First-principles data

| Compound | Case | Functional | Remark | Defect-induced ΔEB(Si 2p) (initial state, one atom 3.4 Å from the defect center, higher of 2 distinct values there) [eV] | Initial-state contribution to the defect-induced O 1s binding-energy shift ΔEB, averaged over 2 atoms at a distance of 3.5 Å from the defect center [eV] | Initial-state Si 2p binding energy shift due to the defect, for a single atom 3.5 Å from the defect centre [eV] | Initial-state Si 2p binding energy shift due to the defect, for a single atom 3.6 Å from the defect centre [eV] | Initial-state O 1s binding energy shift due to the defect, for a single atom 3.8 Å from the defect centre [eV] | Initial-state contribution to the defect-induced Si 2p binding-energy shift ΔEB, averaged over 2 atoms at a distance of 3.8 Å from the defect center [eV] |
|---|---|---|---|---|---|---|---|---|---|
| SiO2/Si(001) stack | Si dangling bond (backed by three Si, a model of the Pb1 centre) with added CH3 (charge 0; 0.5 Å into the amorphous SiO2 from the interface; nearest its centre are C at 0.1 Å, H at 1.1 Å and H at 1.1 Å) in a stack | PBEsol on HSE06 geometries | atoms' shifts narrowly missed their lab check; one small model of the interface | 0.05 | 0.04 | -0.05 | 0.02 | 0.00 | 0.02 |